Q: What does a collision-limit estimate on PBE0-D3(BJ) give for the gas-phase reaction TiI(NMe2)3 → TiI(NMe2)2 + NMe2 (remark: not checked against measurements)?
A: The upper-limit estimate of log10(k$_{∞}$ / s⁻¹) at T = 200 °C is -14.3, the upper-limit estimate of log10(k$_{∞}$ / s⁻¹) at T = 300 °C is -8.2 and the upper-limit estimate of log10(k$_{∞}$ / s⁻¹) at T = 400 °C is -3.9.

Task: estimate the a collision-limit estimate on r²SCAN-D4//PBE0-D3(BJ) result for the gas-phase reaction WF6 → WF5 + F (remark: not checked against measurements).
Answer: upper-limit estimate of log10(k$_{∞}$ / s⁻¹) at T = 200 °C -38.8, upper-limit estimate of log10(k$_{∞}$ / s⁻¹) at T = 300 °C -28.7 and upper-limit estimate of log10(k$_{∞}$ / s⁻¹) at T = 400 °C -21.7

Q: What does a collision-limit estimate on r²SCAN-D4//PBE0-D3(BJ) give for the gas-phase reaction WOF4(NCMe) → WOF4 + MeCN (NCMe: acetonitrile) (remark: not checked against measurements)?
A: The upper-limit estimate of log10(k$_{∞}$ / s⁻¹) at T = 200 °C is 8.4, the upper-limit estimate of log10(k$_{∞}$ / s⁻¹) at T = 300 °C is 9.8 and the upper-limit estimate of log10(k$_{∞}$ / s⁻¹) at T = 400 °C is 10.7.

Q: What does a collision-limit estimate on ωB97M-V//PBE0-D3(BJ) give for the gas-phase reaction SiCpCl3 → SiCl3 + Cp (remark: not checked against measurements)?
A: The upper-limit estimate of log10(k$_{∞}$ / s⁻¹) at T = 200 °C is -15.3, the upper-limit estimate of log10(k$_{∞}$ / s⁻¹) at T = 300 °C is -9.2 and the upper-limit estimate of log10(k$_{∞}$ / s⁻¹) at T = 400 °C is -4.9.

Q: What does a collision-limit estimate on PBE0-D3(BJ) give for the gas-phase reaction Lu(OH)3 → Lu(OH)2 + OH (remark: not checked against measurements)?
A: The upper-limit estimate of log10(k$_{∞}$ / s⁻¹) at T = 200 °C is -35.4, the upper-limit estimate of log10(k$_{∞}$ / s⁻¹) at T = 300 °C is -26.2 and the upper-limit estimate of log10(k$_{∞}$ / s⁻¹) at T = 400 °C is -19.7.

Q: What does a collision-limit estimate on CCSD(T)//PBE0-D3(BJ) give for the gas-phase reaction NbI → Nb + I (remark: not checked against measurements; spin-orbit coupling is treated only roughly)?
A: The upper-limit estimate of log10(k$_{∞}$ / s⁻¹) at T = 200 °C is -19.1, the upper-limit estimate of log10(k$_{∞}$ / s⁻¹) at T = 300 °C is -13.3 and the upper-limit estimate of log10(k$_{∞}$ / s⁻¹) at T = 400 °C is -9.2.

Q: What does a collision-limit estimate on r²SCAN-D4//PBE0-D3(BJ) give for the gas-phase reaction Si2Cl6 → Si(SiCl3)Cl2 + Cl (remark: not checked against measurements)?
A: The upper-limit estimate of log10(k$_{∞}$ / s⁻¹) at T = 200 °C is -30.0, the upper-limit estimate of log10(k$_{∞}$ / s⁻¹) at T = 300 °C is -21.6 and the upper-limit estimate of log10(k$_{∞}$ / s⁻¹) at T = 400 °C is -15.8.

Q: What does a collision-limit estimate on ωB97M(2)//PBE0-D3(BJ) give for the gas-phase reaction CoCp(CO)(PEt3) → CoCp(CO) + PEt3 (remark: not checked against measurements; far from the other functionals)?
A: The upper-limit estimate of log10(k$_{∞}$ / s⁻¹) at T = 200 °C is -14.8, the upper-limit estimate of log10(k$_{∞}$ / s⁻¹) at T = 300 °C is -8.6 and the upper-limit estimate of log10(k$_{∞}$ / s⁻¹) at T = 400 °C is -4.3.

Q: What does a collision-limit estimate on ωB97M-V//PBE0-D3(BJ) give for the gas-phase reaction [La(OMe)3]2 → 2 La(OMe)3 (remark: not checked against measurements)?
A: The upper-limit estimate of log10(k$_{∞}$ / s⁻¹) at T = 200 °C is -3.8, the upper-limit estimate of log10(k$_{∞}$ / s⁻¹) at T = 300 °C is 0.2 and the upper-limit estimate of log10(k$_{∞}$ / s⁻¹) at T = 400 °C is 3.1.

Task: estimate the a collision-limit estimate on ωB97M(2)//PBE0-D3(BJ) result for the gas-phase reaction Ge(vinyl)Cl3 → GeCl3 + vinyl (remark: not checked against measurements).
Answer: upper-limit estimate of log10(k$_{∞}$ / s⁻¹) at T = 200 °C -21.0, upper-limit estimate of log10(k$_{∞}$ / s⁻¹) at T = 300 °C -14.0 and upper-limit estimate of log10(k$_{∞}$ / s⁻¹) at T = 400 °C -9.1

Task: estimate the a collision-limit estimate on ωB97M-V//PBE0-D3(BJ) result for the gas-phase reaction InH2(NEtMe) → InH(NEtMe) + H (remark: not checked against measurements).
Answer: upper-limit estimate of log10(k$_{∞}$ / s⁻¹) at T = 200 °C -16.8, upper-limit estimate of log10(k$_{∞}$ / s⁻¹) at T = 300 °C -11.0 and upper-limit estimate of log10(k$_{∞}$ / s⁻¹) at T = 400 °C -6.9

Q: What does a collision-limit estimate on r²SCAN-D4//PBE0-D3(BJ) give for the gas-phase reaction GaF(OH)2 → GaF(OH) + OH (remark: not checked against measurements)?
A: The upper-limit estimate of log10(k$_{∞}$ / s⁻¹) at T = 200 °C is -26.0, the upper-limit estimate of log10(k$_{∞}$ / s⁻¹) at T = 300 °C is -18.3 and the upper-limit estimate of log10(k$_{∞}$ / s⁻¹) at T = 400 °C is -12.9.

Task: estimate the a collision-limit estimate on r²SCAN-D4//PBE0-D3(BJ) result for the gas-phase reaction TaCl4Br → TaCl3Br + Cl (remark: not checked against measurements).
Answer: upper-limit estimate of log10(k$_{∞}$ / s⁻¹) at T = 200 °C -22.3, upper-limit estimate of log10(k$_{∞}$ / s⁻¹) at T = 300 °C -15.4 and upper-limit estimate of log10(k$_{∞}$ / s⁻¹) at T = 400 °C -10.5

Q: What does a collision-limit estimate on ωB97M-V//PBE0-D3(BJ) give for the gas-phase reaction Mn(thd)2 → Mn(thd) + thd (thd: 2,2,6,6-tetramethyl-3,5-heptanedionato) (remark: not checked against measurements)?
A: The upper-limit estimate of log10(k$_{∞}$ / s⁻¹) at T = 200 °C is -29.1, the upper-limit estimate of log10(k$_{∞}$ / s⁻¹) at T = 300 °C is -20.2 and the upper-limit estimate of log10(k$_{∞}$ / s⁻¹) at T = 400 °C is -14.0.

Task: estimate the a collision-limit estimate on ωB97M-V//PBE0-D3(BJ) result for the gas-phase reaction MoO2Cl2(thf) → MoO2Cl2 + THF (thf: tetrahydrofuran) (remark: not checked against measurements; at the collision or kT/h limit).
Answer: upper-limit estimate of log10(k$_{∞}$ / s⁻¹) at T = 300 °C 13.1

Task: estimate the a collision-limit estimate on PBE0-D3(BJ) result for the gas-phase reaction SiH(OMe)3 → SiH(OMe)2 + OMe (remark: not checked against measurements).
Answer: upper-limit estimate of log10(k$_{∞}$ / s⁻¹) at T = 200 °C -33.2, upper-limit estimate of log10(k$_{∞}$ / s⁻¹) at T = 300 °C -24.0 and upper-limit estimate of log10(k$_{∞}$ / s⁻¹) at T = 400 °C -17.6

Task: estimate the a collision-limit estimate on ωB97M(2)//PBE0-D3(BJ) result for the gas-phase reaction GeFCl3 → GeFCl2 + Cl (remark: not checked against measurements).
Answer: upper-limit estimate of log10(k$_{∞}$ / s⁻¹) at T = 200 °C -24.4, upper-limit estimate of log10(k$_{∞}$ / s⁻¹) at T = 300 °C -17.1 and upper-limit estimate of log10(k$_{∞}$ / s⁻¹) at T = 400 °C -12.0

Task: estimate the a collision-limit estimate on r²SCAN-D4//PBE0-D3(BJ) result for the gas-phase reaction [Al(OMe)3]2 → 2 Al(OMe)3 (remark: not checked against measurements).
Answer: upper-limit estimate of log10(k$_{∞}$ / s⁻¹) at T = 200 °C -10.0, upper-limit estimate of log10(k$_{∞}$ / s⁻¹) at T = 300 °C -4.9 and upper-limit estimate of log10(k$_{∞}$ / s⁻¹) at T = 400 °C -1.3

Task: estimate the a collision-limit estimate on ωB97M(2)//PBE0-D3(BJ) result for the gas-phase reaction InH3(NH3) → InH3 + NH3 (remark: not checked against measurements).
Answer: upper-limit estimate of log10(k$_{∞}$ / s⁻¹) at T = 200 °C 8.1, upper-limit estimate of log10(k$_{∞}$ / s⁻¹) at T = 300 °C 9.5 and upper-limit estimate of log10(k$_{∞}$ / s⁻¹) at T = 400 °C 10.4

Q: What does a collision-limit estimate on ωB97M(2)//PBE0-D3(BJ) give for the gas-phase reaction PbCl2 → PbCl + Cl (remark: not checked against measurements; spin-orbit coupling is treated only roughly)?
A: The upper-limit estimate of log10(k$_{∞}$ / s⁻¹) at T = 200 °C is -20.0, the upper-limit estimate of log10(k$_{∞}$ / s⁻¹) at T = 300 °C is -13.7 and the upper-limit estimate of log10(k$_{∞}$ / s⁻¹) at T = 400 °C is -9.4.

Q: What does a collision-limit estimate on ωB97M(2)//PBE0-D3(BJ) give for the gas-phase reaction RhCp(CO)(N2) → RhCp(N2) + CO (remark: not checked against measurements)?
A: The upper-limit estimate of log10(k$_{∞}$ / s⁻¹) at T = 200 °C is -6.8, the upper-limit estimate of log10(k$_{∞}$ / s⁻¹) at T = 300 °C is -2.3 and the upper-limit estimate of log10(k$_{∞}$ / s⁻¹) at T = 400 °C is 0.8.

Task: estimate the a collision-limit estimate on CCSD(T)//PBE0-D3(BJ) result for the gas-phase reaction AlMe2Cl(NMe3) → AlMe2Cl + NMe3 (remark: not checked against measurements).
Answer: upper-limit estimate of log10(k$_{∞}$ / s⁻¹) at T = 200 °C 3.8, upper-limit estimate of log10(k$_{∞}$ / s⁻¹) at T = 300 °C 6.4 and upper-limit estimate of log10(k$_{∞}$ / s⁻¹) at T = 400 °C 8.1

Task: estimate the a collision-limit estimate on PBE0-D3(BJ) result for the gas-phase reaction HfCl3(NCO) → HfCl3 + NCO (remark: not checked against measurements).
Answer: upper-limit estimate of log10(k$_{∞}$ / s⁻¹) at T = 200 °C -38.2, upper-limit estimate of log10(k$_{∞}$ / s⁻¹) at T = 300 °C -28.3 and upper-limit estimate of log10(k$_{∞}$ / s⁻¹) at T = 400 °C -21.4

Task: estimate the a collision-limit estimate on ωB97M-V//PBE0-D3(BJ) result for the gas-phase reaction RhCp(CO)(thf) → RhCp(thf) + CO (thf: tetrahydrofuran) (remark: not checked against measurements; unsure, as CCSD(T) disagrees).
Answer: upper-limit estimate of log10(k$_{∞}$ / s⁻¹) at T = 200 °C -1.9, upper-limit estimate of log10(k$_{∞}$ / s⁻¹) at T = 300 °C 1.7 and upper-limit estimate of log10(k$_{∞}$ / s⁻¹) at T = 400 °C 4.2